Crystal, Theory, Remark, ΔH_rxn at 298 K [kJ/mol]
gas-phase reaction cyclo[CH(CH3)CH2CH2CH2CH2] → cyclo[CH(CH3)CH2CH2CHCH] + H2, ωB97M(2)//PBE0-D3(BJ), not checked against measurements, 118.3